Computed values

Co$_3$Cu$_2$(001) (C2/m), 7.9 Å film by MEAM (force field) -> surface energy 1.66 J m-2
tetragonal MoNb3CN2 (I4mm) by PBEsol -> theoretical E$_{gap}$ 0.00 eV
CdMnSSe (R3m) by SevenNet-l3i5 (machine-learned potential) (remark: not the ground state; without LO-TO splitting) -> highest Γ-point phonon frequency 199 cm⁻¹
H$_2$Lu, (111)-oriented film, about 14 Å thick by r²SCAN+D3(BJ) -> work function Φ 2.86 eV
Ag2CuIn (I-4m2) by PBE+D3(BJ) -> theoretical E$_{gap}$ 0.00 eV
HfZr3O8 (I-42m) by GW (G0W0@PBEsol) -> theoretical E$_{gap}$ 5.80 eV
Cu3Al4 (C2/m), (100) surface, 8.8 Å film by PBE+D3 (remark: doubtful) -> electronic density of states near the Fermi level (within about 0.2 eV) 0.382 states/eV per atom
RuCo2 (C2/m), (100) surface, 9.0 Å film by LDA -> net spin moment 0.94 μ_B/atom